Computed values

orthorhombic NbZr3Si4 (niobium zirconium silicide) (#47)
functional: LDA
remark: doubtful: it includes the strain energy of another functional's geometry
enthalpy of formation: -0.56 eV atom⁻¹